We ran DFT-PBE on SrZn2Sb2 in P-3m1 (under biaxial strain of +4.5% in the (0001) plane) (remark: doubtful) and found that its DOS within ~0.2 eV of E_F is 0.088 states/eV per atom.
We ran vdW-DF-C09 on WC-type TaC and found that its DOS within ~0.2 eV of E_F is 0.810 states/eV per atom and its average v_F is 3.767 10⁵ m/s.
We ran DFT (LDA) on theta-Al2Cu (at 3 GPa) and found that its DOS within ~0.2 eV of E_F is 0.324 states/eV per atom.
When TaVGe in P3m1 is calculated with DFT-r2SCAN, the DOS within ~0.2 eV of E_F is 0.557 states/eV per atom, the average v_F is 3.286 10⁵ m/s, the ħω_p (directional average) is 3.477 eV, the bare in-plane plasma frequency ω_p,ab is 3.518 eV, the direction-averaged ρλ is 16.35 10⁻¹⁶ Ω m² and the ab-plane ρ × λ is 15.46 10⁻¹⁶ Ω m².